crystal	symmetry	theory	result
Sc2Te	Pnma	r²SCAN	modulus of rigidity 42.4 GPa; tensile modulus 106 GPa; Poisson's coefficient ν 0.26; calculated density 5.08 g cm⁻³; B 72.4 GPa; universal elastic anisotropy (A_U) 0.43
tetragonal LaPt₂Ge₂	-	r²SCAN	electron occupation of the 5d subshell per lanthanum atom 2.1; occupied La 5d band centre relative to E_F -2.85 eV; electron occupation of the 4f subshell per lanthanum atom 0.2; occupied La 4f band centre relative to E_F -2.23 eV; electron occupation of the 5d subshell per platinum atom 8.9; occupied Pt 5d band centre relative to E_F -3.89 eV
LuYO₂(O₂)	Cm, no. 8	r²SCAN	B_0 165 GPa
TiHg2Cd	P4/mmm	r²SCAN	N_3d(E_F) of Ti in states/(eV·Ti atom) 1.48; N_5d(E_F) of Hg in states/(eV·Hg atom) 0.020; N_4d(E_F) of Cd in states/(eV·Cd atom) 0.010
AmMg₃P₃	P6₃/mmc, no. 194	r²SCAN	DOS(E_F) 0.43 per eV per atom
CaYCr2O8	F222	HSE	calculated VBM–CBM gap 1.51 eV
Pt₂MnAl	P4/mmm, no. 123	r²SCAN	DOS at E_F with SOC 0.20 per eV per atom; cohesive energy with SOC 5.18 eV atom⁻¹
Ru₅ZnAl₆	Immm, no. 71	r²SCAN	mean net atomic charge of Ru from Bader analysis -2.34 e; mean net atomic charge of Zn from Bader analysis -0.23 e; mean net atomic charge of Al from Bader analysis 1.99 e
LaRuRh₂Ga₄	R-3m, no. 166	r²SCAN	400–700 nm absorption cross section per volume of a sphere in water in the small-particle limit 17 μm²/μm³; 700–1350 nm absorption cross section per volume of a sphere in water in the small-particle limit 5.9 μm²/μm³
CaAg₅In₇	Imm2, no. 44	r²SCAN	first-neighbor distance r(Ag–In) 2.85 Å; smallest silver–silver separation d_min 2.89 Å; smallest indium–indium separation d_min 2.99 Å; first-neighbor distance r(Ca–In) 3.38 Å
C₁₆H₁₂BrMnN₂O₃S	P-1, no. 2	r2SCAN+rVV10	first-neighbor distance r(H–C) 1.08 Å; first-neighbor distance r(C–O) 1.15 Å; first-neighbor distance r(N–C) 1.29 Å; smallest carbon–carbon separation d_min 1.39 Å; first-neighbor distance r(C–S) 1.76 Å; first-neighbor distance r(Mn–C) 1.77 Å
Sr₂CuUS₅	Cmc2₁, no. 36	r²SCAN	energy separation to the next valence band of the same spin 0.12 eV